| Compound | Symmetry | Theory | Effective mass of the hole polaron [m_0] |
|---|---|---|---|
| triclinic YCuW₂O₈ | #2 | DFT (r2SCAN) | 11 |
| orthorhombic Li₂NiO₂ | - | r2SCAN+U | 8.0 |
| monoclinic MgIn₂Te₂Se₂ | #5 | r2SCAN+rVV10 and r2SCAN | 0.50 |
| Zn3V2O8 | Cmce | DFT (r2SCAN) | 3.7 |
| trigonal SrMg₅Bi₄ | #164 | r2SCAN+rVV10 and r2SCAN | 0.22 |
| tetragonal AgCd₂GaTe₄ | #121 | r2SCAN+rVV10 and r2SCAN | 0.39 |
| chalcopyrite AgAlSe2 | I-42d | DFT (r2SCAN) | 0.93 |
| LiSr4Si4N8F | P4nc | DFT (r2SCAN) | 2.9 |
| monoclinic Ba₂P₇I | #11 | r2SCAN+rVV10 and r2SCAN | 1.5 |
| Lu3CuO6 | P-1 | DFT (r2SCAN) | 4.3 |
| monoclinic Ca₂MgN₂ | #14 | DFT (r2SCAN) | 2.8 |
| gamma-InSe | - | r2SCAN+rVV10 and r2SCAN | 0.30 |
| cubic HfNiGe | #216 | DFT (r2SCAN) | 0.71 |
| orthorhombic GaAl₄Sb₅ | #44 | r2SCAN+rVV10 and r2SCAN | 0.36 |
| AgScO2 | P63/mmc | DFT (r2SCAN) | 3.8 |
| hexagonal SrIn₂N₂ | #194 | DFT (r2SCAN) | 0.47 |
| monoclinic CdSiAsP | #9 | DFT (r2SCAN) | 0.28 |
| orthorhombic BaCaSi | #62 | DFT (r2SCAN) | 1.1 |
| tetragonal Mg₂ZnN₂ | #139 | DFT (r2SCAN) | 1.5 |
| orthorhombic SrLaAuSeS₂ | #63 | r2SCAN+rVV10 and r2SCAN | 1.9 |
| BaGaAsO | P63mc | DFT (r2SCAN) | 0.70 |
| rhombohedral Mg₂Pt₃O₈ | #166 | DFT (r2SCAN) | 4.0 |